| formula | symmetry | system | functional | remark | result | measured |
|---|---|---|---|---|---|---|
| Cu2MgY | #194 | - | r²SCAN | - | smallest copper–copper separation d_min 2.68 Å; minimum magnesium–copper bond distance d_min 2.72 Å; minimum yttrium–copper bond distance d_min 2.84 Å | - |
| tetragonal RuTa | - | (001)-oriented surface, terminated by a half layer of Ru, with Ta beneath | r²SCAN | - | surface energy σ 2.61 J m-2 | - |
| IrFe3U2P4 | #115 | - | r²SCAN | - | Fermi-level DOS including spin-orbit effects 0.58 per eV per atom | - |
| BiSb3Te6 | #166 | tellurium-on-antimony antisite defect | r²SCAN+rVV10 with HSE06 band edges | further charges may be stable | (+/-) defect level above the top of the valence band 0.37 eV; (+/-) defect level below the bottom of the conduction band 0.15 eV | - |
| LiNbO3-type SnZnO3 | - | Sn_Zn + Zn_Sn antisite pair, charge: 0 | r²SCAN | - | site-exchange energy for two neighboring atoms 0.50 eV | - |
| K4GeSe4 | #218 | nitrogen-for-selenium substitution, on the 8e position, fractional coordinates 0.4, 0.4, 0.4 | HSE | - | (2+/+) defect level above the top of the valence band 0.05 eV; (2+/+) defect level below the bottom of the conduction band 3.18 eV; (+/0) defect level above the top of the valence band 1.00 eV; (+/0) defect level below the bottom of the conduction band 2.24 eV; (0/-) defect level above the top of the valence band 2.02 eV; (0/-) defect level below the bottom of the conduction band 1.21 eV | - |
| V3S | I-42m | (100) surface, ending in 2 V over V2S2 | r²SCAN | - | work function Φ 3.51 eV | - |
| c-Si | - | substitutional sulfur impurity complexed with the carbon interstitial | HSE | S_Si–C_i can rearrange into a lower defect | net magnetic moment of the defect with charge +1 1 Bohr magnetons | - |
| Ga0.933Ru0.067Sb | #216 | random solid solution | r²SCAN+rVV10 | - | formation energy -0.14 eV atom⁻¹ | - |
| CaGa2Se4 | I422 | Se on Ga's site, in the growth that favours it most | r²SCAN+rVV10 with HSE06 band edges | further charges may be stable | formation energy (charge -3, Fermi level at VBM) 6.98 eV | - |
| Ti5AlSb2 | I4/mcm | (101) surface, ending in Ti over Sb | r²SCAN | - | work function Φ 3.86 eV | - |
| Mo2C | P-31m | dilute B solute on C's site | r²SCAN | - | dissolution energy at saturation 0.53 eV; volume change of the host lattice 1.6 Å³ per solute atom | - |
| GaLa2N3 | #15 | (010)-oriented surface, terminated by a half layer of Ga4N2, with La2N3 beneath, from the bulk band edges | r²SCAN | - | E_vac − E_VBM 3.97 eV | - |
| TiPtGa | P63/mmc | (10-12) surface, ending in PtGa over 2 Ti | r²SCAN | - | work function Φ 4.38 eV | - |
| Sn2MgF6 | #14 | (010)-oriented surface, F-terminated, with F and SnF beneath, from the bulk band edges | HSE | - | E_vac − E_VBM 7.52 eV | - |
| SnO | #64 | (001)-oriented surface, Sn-terminated, with O beneath | r²SCAN+rVV10 | - | surface energy σ 0.21 J m-2 | - |
| InPAs (62.2% As) | #216 | random solid solution | r²SCAN+rVV10 | - | formation energy -0.35 eV atom⁻¹ | - |
| ordered Ga0.25Al0.75N | #8 | hydrogen interstitial, at the allowed chemical potentials that minimize its formation energy | r²SCAN with HSE06 band edges | - | formation energy (charge +1, Fermi level at VBM) -0.12 eV; formation energy (charge 0, Fermi level at VBM) 3.60 eV; formation energy (charge -1, Fermi level at VBM) 5.82 eV | - |
| Fe3Si2O8 | #14 | (101)-oriented surface, O-terminated, with O and SiO2 beneath, from the bulk band edges | r²SCAN+U | - | E_vac − E_VBM 6.59 eV | - |
| β-Ga2O3 | C2/m | Sn on Ga's site next to Ti on Ga's site | HSE | shallow levels aren't counted | highest stable charge state 2 e; lowest stable charge state 1 e | - |
| Ag3AuSeS | I213 | Er on Ag's site, site 12b at 0.86 0 0.25, in the growth that favours it most | r²SCAN with HSE06 band edges | further charges may be stable | formation energy ΔE_f with the Fermi level at the center of the bandgap 1.51 eV | - |
| CaSb2F8 | #12 | (20-1)-oriented surface, F-terminated, with F and 2 F beneath | r²SCAN+rVV10 | - | mean in-plane tensile surface stress 0.2 N/m | - |
| rhombohedral AlLaO3 | #167 | magnesium-for-aluminum substitution complexed with a magnesium-for-aluminum substitution | PBE0 | the host may rearrange around Mg_Al–Mg_Al(0) | pairing energy (positive = bound) for (Mg_Al–Mg_Al)^{×} from Mg_Al^{×} + Mg_Al^{×} 0.47 eV | - |
| diamond-cubic Ge | Fd-3m | As on Ge's site | r²SCAN with HSE06 band edges | further charges may be stable | (+/0) defect level above the top of the valence band 0.76 eV; (+/0) defect level below the bottom of the conduction band 0.00 eV | Ge (Fd-3m): defect level below the conduction band = 0.013 eV (for As, shallow donor), defect level below the conduction band = 0.013 eV (for As, donor, substitutional) |